formula & symmetry & case & functional & remark & result \\
\hline
MnBi$_2$Se$_4$ & - & sheet & PBEsol & - & electron affinity (EA) 4.59 eV \\
GeSi$_2$O$_6$ & C222 & (001) in-plane biaxial strain of +3% & PBEsol & - & V/N 14.9 Å3/atom \\
Ti3S4Se2 & P-3m1 & - & rev-vdW-DF2 & doubtful: it includes the strain energy of another functional's geometry & E$_{form}$ -1.41 eV atom⁻¹ \\
YAl$_2$N$_3$ & Cmc2$_1$ & -1% axial strain in the [010] direction & HSE06@PBE & - & calculated minimum vertical band gap 3.791 eV \\
Ni2GeSi & Pmn21 & - & PET-OMat-S (machine-learned potential) & - & lowest ω$_{opt}$(Γ) (< 0 if imaginary) 122.3 1/cm \\
Eu$_2$Ag$_5$Al$_5$ & Pmmm & - & PBE+U & - & V/N 20.5 Å3/atom \\
O2-LiCoO2 & P63mc & - & r²SCAN & doubtful: it includes the strain energy of another functional's geometry & total-energy difference E − E_R$\bar{3}$m 20.04 meV atom⁻¹ \\
AgCuAl$_2$ & R3m & (11$\bar{2}$0) in-plane biaxial strain of +2% & EAM (force field) & - & V/N 16.0 Å3/atom \\